Simulation summary

pristine Ru(0001), band of the umbrella of CH3 bonded to N (mixed with the antisymmetric deformation of CH3 bonded to N; 7 modes per cell) at the reacting site after the step Hf(NMe2)4 → Hf(NMe2)3* + NMe2*, 1.0 nm² cell | PBEsol (remark: not checked against measurements; the product may have lower forms) | IR band intensity per simulation cell (electric field along the surface normal) 2.5 km/mol
α-cristobalite SiO2(101) with a single-silanol density of 4.9 nm⁻², band of the rock of CH3 bonded to In (the lower in wavenumber of 2 such; 2 modes per cell) at the reacting site after the step Hf-O-H* + InMe3 → Hf-O-InMe2* + CH4 (earlier: HfCl4 binds at O-H and loses Cl as HCl, then H2O replaces the grafted group's Cl with OH, releasing HCl (three times)), 1.6 nm² cell | rev-vdW-DF2 (remark: not checked against measurements; the product may have lower forms; less sure, as it couples to atoms that were held) | IR band intensity per simulation cell (electric field along the surface normal) 3.0 km/mol
hydroxylated (001) face of monoclinic-phase HfO2 with bridge-bonded OH at an areal density of 7.6 nm⁻², band of the bend of OH bonded to two Hf (the 3rd highest in wavenumber of 4 such; 3 modes per cell) at the reacting site after the step O-H* + MoO2Cl2 → O-MoO2Cl* + HCl, 1.1 nm² cell | r²SCAN+rVV10 (remark: not checked against measurements; the product may have lower forms) | IR band intensity per simulation cell (electric field along the surface normal) 22 km/mol
Si(111) with adsorbed H covering the rest of the surface, band of the symmetric Si-H stretch of SiH2 bonded to Cl and Si (one mode per cell) at the reacting site after the step SiH2Cl2(g) → SiH2Cl* + Cl* (at two neighbouring top atoms (bare Si and bare Si)), 1.2 nm² cell | r²SCAN+rVV10 (remark: not checked against measurements; the product may have lower forms) | IR band intensity per simulation cell (electric field along the surface normal) 5.1 km/mol
adsorbate-free amorphous InGaZnO4, band of the rock of CH3 bonded to two Zn (the higher in wavenumber of 2 such; one mode per cell) at the reacting site after the step AlMe2* → AlMe* + Me* (earlier: AlMe3 monomer dissociates at its bond to Me), 1.2 nm² cell | rev-vdW-DF2 (remark: not checked against measurements; one small patch, and a learned potential made the glass; the product may have lower forms) | IR band intensity per simulation cell (electric field along the surface normal) 0.2 km/mol
β-Si3N4(0001) with surface densities of 6.0 nm⁻² for NH2 and 6.0 nm⁻² for NH, band of the symmetric N-H stretch of weakly hydrogen-bonded NH2 bonded to Si (one mode per cell) at the reacting site after the step N-HfCl3* + N2H4 → N-HfCl2(NHNH2)* + HCl (earlier: HfCl4 binds at N-H and loses Cl as HCl), 1.5 nm² cell | r²SCAN+rVV10 (remark: not checked against measurements; the product may have lower forms) | IR band intensity per simulation cell (electric field along the surface normal) 4.5 km/mol